r2SCAN gives cubic Zr4Cu4In3Sn (P-43m, #215) a modulus of rigidity (G) of 67 GPa and an elastic modulus (E) of 167 GPa.
r2SCAN+rVV10 gives MgGa2Te4 (R-3m) a modulus of rigidity (G) of 17 GPa and an elastic modulus (E) of 42 GPa.
r2SCAN+U gives monoclinic CaNdNiTaO6 (P21, #4) a modulus of rigidity (G) of 77 GPa and an elastic modulus (E) of 200 GPa.
r2SCAN predicts that monoclinic LiNi6Ga5O16 (C2, #5) has a modulus of rigidity (G) of 78 GPa and an elastic modulus (E) of 206 GPa.
r2SCAN+D4 gives Ge4Se3S (Pm) a modulus of rigidity (G) of 20 GPa and an elastic modulus (E) of 48 GPa.
r2SCAN+rVV10 predicts that orthorhombic Sc2TeSe2 (Fddd, #70) has a modulus of rigidity (G) of 32 GPa and an elastic modulus (E) of 80 GPa.
r2SCAN predicts that triclinic Y6HfTcSi8O28 (P1, #1) has a modulus of rigidity (G) of 58 GPa and an elastic modulus (E) of 149 GPa.
r2SCAN predicts that cubic Ce3Ni3Sb4 (I-43d, #220) has a modulus of rigidity (G) of 58 GPa and an elastic modulus (E) of 144 GPa.
r2SCAN+rVV10 predicts that cubic ordered In0.875Al0.125As (F-43m, #216) has a modulus of rigidity (G) of 30 GPa and an elastic modulus (E) of 78 GPa.
r2SCAN+rVV10 gives tetragonal KZr6Te2 (I4/mmm, #139) a modulus of rigidity (G) of 31 GPa and an elastic modulus (E) of 81 GPa.
In experiments on MgAl2O4 (Fd-3m), the Young's modulus is 273 GPa (ceramic). In experiments on MgAl2O4 (spinel, Fd-3m), the shear modulus is 110 GPa (298 K). r2SCAN predicts that MgAl2O4 (I41/amd) has a modulus of rigidity (G) of 121 GPa and an elastic modulus (E) of 300 GPa.
When CaZrO3 (Pnma) is measured, the Young's modulus is 180 GPa (ceramic). r2SCAN gives rhombohedral calcium zirconium oxide (CaZrO3) (R-3, #148) a modulus of rigidity (G) of 63 GPa and an elastic modulus (E) of 164 GPa.
r2SCAN gives TaNbSi (Pnma) a modulus of rigidity (G) of 119 GPa and an elastic modulus (E) of 299 GPa.
r2SCAN+rVV10 gives cubic actinium nitride (AcN) (Fm-3m, #225) a modulus of rigidity (G) of 63 GPa and an elastic modulus (E) of 160 GPa.
r2SCAN predicts that orthorhombic Nb2MnFeSi2 (Pmc21, #26) has a modulus of rigidity (G) of 111 GPa and an elastic modulus (E) of 276 GPa.
r2SCAN+D4 predicts that triclinic Li4C24O15N4H24Te (P1, #1) has a modulus of rigidity (G) of 9 GPa and an elastic modulus (E) of 25 GPa.
r2SCAN predicts that monoclinic Nb13Co11Ge12 (Pm, #6) has a modulus of rigidity (G) of 91 GPa and an elastic modulus (E) of 235 GPa.
r2SCAN gives trigonal K2Sc6S9 (P-31m, #162) a modulus of rigidity (G) of 25 GPa and an elastic modulus (E) of 62 GPa.
r2SCAN predicts that rhombohedral VW8In (R3m, #160) has a modulus of rigidity (G) of 127 GPa and an elastic modulus (E) of 329 GPa.
r2SCAN+rVV10 gives monoclinic ZnBe4Se4S (P21, #4) a modulus of rigidity (G) of 52 GPa and an elastic modulus (E) of 128 GPa.
r2SCAN gives cubic TaW3 (Pm-3n, #223) a modulus of rigidity (G) of 105 GPa and an elastic modulus (E) of 281 GPa.
r2SCAN+rVV10 gives tetragonal Ge9Se16F4 (I-4, #82) a modulus of rigidity (G) of 9 GPa and an elastic modulus (E) of 24 GPa.
r2SCAN+rVV10 predicts that orthorhombic Li3Ba3Sm2ScO9 (Pnma, #62) has a modulus of rigidity (G) of 59 GPa and an elastic modulus (E) of 151 GPa.
r2SCAN+rVV10 gives AgTa3V2O13 (P1) a modulus of rigidity (G) of 46 GPa and an elastic modulus (E) of 115 GPa.